{"formula": "monoclinic Ni2CoGe4", "sg": "C2/m, #12", "xc": "r²SCAN", "magnetization M [μB/atom]": 0.00}